Simulation summary

Al4Co4Ni4CuAg3 (Immm)
functional: PBEsol
average distance from Ag to its 12 nearest neighbors: 2.612 angstrom